First-principles data

crystal  space group  theory  volume [Å³/atom]
Os2BaB2  I4/mmm  r²SCAN  18